Simulation summary

oxygen adatom on oxygen-precovered ruthenium (0001) (5.0 × 10¹⁴ preadsorbed atoms/cm²), supercell area of 1.59 nm² by r2SCAN+rVV10//rev-vdW-DF2 (remark: the same calculation in rev-vdW-DF2 missed its lab check on clean surfaces; the clean surface's cell may differ in width) => change in adsorption energy relative to the clean surface (positive = weaker binding) 0.58 eV
CH3CH(CH3)OH on ethylbenzene-modified Mo(110) (1.7 ethylbenzene molecules nm⁻²), 1.75 nm² cell, PhEt: ethylbenzene by RPBE//rev-vdW-DF2 (remark: the same calculation in rev-vdW-DF2 missed its lab check on clean surfaces; the search may have missed a lower arrangement of the layer; the clean surface's cell may differ in width) => change in adsorption energy relative to the clean surface (positive = weaker binding) 0.38 eV